First-principles data

Within PET-OMat-S (machine-learned potential), Ir5Cd in P4/mmm (remark: without LO-TO splitting) is found to have a highest phonon wavenumber at q = 0 (without LO–TO splitting) of 192 cm-1.